{"formula": "ZrS3", "case": "2D sheet", "xc": "DFT (LDA)", "ionization potential [eV]": 6.06}
{"formula": "KLaSSe", "sg": "#160", "xc": "DFT-HSE06", "theoretical smallest direct gap [eV]": 3.568, "hole mass (harmonic mean over directions) [m_e]": 0.715}
{"formula": "ZnS", "sg": "#156", "case": "zinc-site titanium (TiZn) (site 3 of 8), 1 of 24 replaced", "xc": "vdW-DF2", "net spin moment of the cell [μB]": 1.974, "largest spin moment on one atom [μB]": 1.438}
{"formula": "YPdAs2(1 0 0)", "sg": "#129", "case": "12.0 Å thick", "xc": "r2SCAN+D3(BJ)", "work function [eV]": 4.02}
{"formula": "PtAg8", "sg": "#139", "xc": "DFT-PBEsol", "lowest optical phonon at the zone centre (negative if imaginary) [cm⁻¹]": 94.79}
{"formula": "Zn2GaNO2", "sg": "#36", "xc": "DFT-PBEsol", "formation energy [eV per atom]": -1.17}
{"formula": "Ag(3 1 1)", "case": "4.9 Å thick", "xc": "DFT-PBEsol", "work function [eV]": 4.32, "expt.": "Ag (fcc, Fm-3m): work function 4.3 eV"}
{"formula": "MnFe6Al5(0 1 0)", "sg": "#65", "case": "6.0 Å thick", "xc": "DFT-PBEsol", "theoretical band gap [eV]": 0.00}
{"formula": "In2ZrF6", "sg": "#12", "xc": "DFT-r2SCAN", "volume [Å³ per atom]": 19.4}
{"formula": "YCu2As2(11-20)", "sg": "#164", "case": "4.0 Å thick", "xc": "DFT-r2SCAN", "work function [eV]": 4.43}
{"formula": "Ga2Al2N3P", "sg": "R3m", "case": "(11-20) surface, 4.9 Å film", "xc": "HISS", "remark": "doubtful: it includes the strain energy of another functional's geometry", "surface energy [J/m²]": 1.31}
{"formula": "CdAl4P4Se", "sg": "#160", "case": "selenium-site arsenic (AsSe), 1 of 4 replaced", "xc": "DFT-HSE06", "remark": "doubtful: the cells may be in different spin or electronic states, so their differences needn't come from the stated change", "theoretical widest gap near the Fermi level [eV]": 1.161, "net spin moment of the cell [μB]": 1, "largest spin moment on one atom [μB]": 0.311}
{"formula": "In3Ga4P5As2", "sg": "Cm", "case": "neutral Ga-on-P antisite (site 2 of 5), 42-atom cell, from the pure elements", "xc": "SevenNet-0 (machine-learned potential)", "formation energy [eV]": 1.20}
{"formula": "perovskite ErCrO3(1 0 0)", "case": "5.5 Å thick", "xc": "DFT-PBEsol", "work function [eV]": 3.95}
{"formula": "Ru2PtGa3", "case": "(010) surface slab, approx. thickness: 13 Å, orientation: {110} (parent cubic basis), substitution: Ir for outermost Ru", "xc": "DFT-r2SCAN", "remark": "doubtful", "work function [eV]": 4.95}
{"formula": "SrRu2O6(11-20)", "sg": "#162", "case": "5.2 Å thick", "xc": "DFT-PBEsol", "electron affinity [eV]": 4.72}
{"formula": "pyrochlore In2Si2O7", "case": "silicon-site gallium (GaSi), 1 of 8 replaced", "xc": "r2SCAN+D3(BJ)-ATM", "substitution energy [eV]": 4.70}
{"formula": "HfFe6Ge4Si2", "sg": "P6/mmm", "case": "Zn substituting for Fe, 1 in 18", "xc": "SevenNet-0 (machine-learned potential)", "substitution energy [eV]": 0.77}
{"formula": "Ti2TaNbC4", "sg": "#25", "case": "carbon-site phosphorus (PC) (site 4 of 4), 1 of 16 replaced", "xc": "r2SCAN+SOC", "density of states within about 0.4 eV of the Fermi level [states/eV per atom]": 0.303}
{"formula": "TiWCu", "sg": "#129", "xc": "DFT-PBEsol", "volume [Å³ per atom]": 14.3}
{"formula": "Y3RuAl3Sn2", "sg": "#157", "case": "neutral ruthenium-on-aluminum antisite defect (RuAl), 27-site supercell, all Δμ = 0 relative to the elemental phases", "xc": "r2SCAN+rVV10+SOC", "remark": "doubtful: it includes the strain energy of another functional's geometry", "formation energy [eV]": 1.48}
{"formula": "Mg8Pt2Bi3", "sg": "#65", "xc": "DFT-PBEsol", "elastic Debye temperature [K]": 208.8}
{"formula": "Sr2ZrTiO6", "sg": "I4/m", "case": "neutral Sr vacancy, 30-atom cell, from the pure elements", "xc": "SevenNet-l3i5 (machine-learned potential)", "formation energy [eV]": 8.25}
{"formula": "orthorhombic CuGeO3", "case": "germanium-site bismuth (BiGe), 25% Bi substitution", "xc": "HLE16", "remark": "not the ground state; doubtful: the moment doesn't fit the electron count, so bands are partly filled on this k-mesh", "net spin moment of the cell [μB]": 1.232, "largest spin moment on one atom [μB]": 0.180}
{"formula": "Sc3Ru3Ge2Si", "sg": "#189", "case": "neutral scandium-on-ruthenium antisite defect (ScRu), 27-site supercell, all Δμ = 0 relative to the elemental phases", "xc": "OFR2", "remark": "doubtful: it includes the strain energy of another functional's geometry", "formation energy [eV]": 1.19}
{"formula": "Ca5Ag(1 0 0)", "sg": "#12", "case": "12.1 Å thick", "xc": "vdW-DF3-opt2", "surface energy [J/m²]": 0.57}
{"formula": "Hf5Ru4Ni(1 1 0)", "sg": "#123", "case": "9.0 Å thick", "xc": "DFT-HSE06", "work function [eV]": 4.33}
{"formula": "TaVSi2As2", "sg": "#99", "xc": "SCAN+rVV10", "density of states within about 0.4 eV of the Fermi level [states/eV per atom]": 0.239}
{"formula": "TaMo2S6", "sg": "#8", "case": "2D sheet, 1 monolayer", "xc": "rVV10", "cleavage energy [J/m²]": 0.49}
{"formula": "Hf4RhZn", "sg": "P4/mmm", "case": "Ti substituting for Hf (13-fold site), 1 in 16", "xc": "DFT-r2SCAN", "substitution energy [eV]": 0.19}
{"formula": "Sr4Zn2AlSi5", "sg": "#187", "case": "zinc-site silver (AgZn), 1 of 6 replaced", "xc": "DFT-r2SCAN", "remark": "doubtful: the cells may differ in a second way, such as a distortion that only some of them made, so their differences needn't come from the stated change", "substitution energy [eV]": 0.38}
{"formula": "HfSi2C3(1 0 0)", "sg": "#44", "case": "9.6 Å thick", "xc": "DFT-HSE06", "mean distance to the nearest neighbour [Å]": 1.897, "distance between the film's outermost nuclei [Å]": 8.459, "shortest distance between two atoms [Å]": 1.801}